AlSrNaH6 (F-43m) (+4.5% shear strain between [001] and [110]) was studied in OFR2, where its calculated band gap equals 2.88 eV.